Simulation summary

Task: estimate the PBEsol result for the (001) surface of Li2AgSn2 in I41/amd (14.9 Å film).
Answer: density of states within about 0.2 eV of the Fermi level 0.440 states/eV per atom

Q: What does vdW-DF2 give for the (110) surface of Mn2CoPd in P4/mmm (6.2 Å film)?
A: The density of states within about 0.2 eV of the Fermi level is 0.867 states/eV per atom, the spin polarisation near the Fermi level is 12.88 % and the largest spin moment on one atom is 3.878 μB.

Q: What does LDA give for NbVN2 in #36?
A: The density of states within about 0.2 eV of the Fermi level is 0.159 states/eV per atom.

Q: What does PW91 give for the (111) surface plane of awaruite (FeNi3) (8.1 Å thin film)?
A: The density of states within about 0.2 eV of the Fermi level is 0.820 states/eV per atom and the largest spin moment on one atom is 2.900 μB.

Q: What does PBEsol give for the AlSc2 (10-10) surface in #194 (12.6 Å thin film)?
A: The density of states within about 0.2 eV of the Fermi level is 1.052 states/eV per atom.

Task: estimate the PBEsol result for the L12 Ni3Mn (111) surface (4.1 Å thin film).
Answer: density of states within about 0.2 eV of the Fermi level 1.210 states/eV per atom, spin polarisation near the Fermi level -59.40 % and largest spin moment on one atom 3.655 μB

Q: What does LDA give for the (100) surface of WTiO4 in I-4m2 (7.8 Å film) (remark: doubtful)?
A: The density of states within about 0.2 eV of the Fermi level is 0.129 states/eV per atom.

Q: What does PBEsol give for the HgTe (100) surface in #119 (11.8 Å thin film)?
A: The density of states within about 0.2 eV of the Fermi level is 0.321 states/eV per atom.

Q: What does PBEsol give for the (11-20) surface of Si2CGe in P3m1 (5.2 Å film)?
A: The density of states within about 0.2 eV of the Fermi level is 0.168 states/eV per atom.

Q: What does PBE give for PdSn in Pnma?
A: The density of states within about 0.2 eV of the Fermi level is 0.233 states/eV per atom.

Task: estimate the PBE result for W2Mo in Fmmm.
Answer: density of states within about 0.2 eV of the Fermi level 0.520 states/eV per atom and mean Fermi velocity 7.202 10⁵ m/s

Q: What does PBEsol give for the WTiSi4 (110) surface in #22 (6.1 Å thin film)?
A: The density of states within about 0.2 eV of the Fermi level is 0.627 states/eV per atom.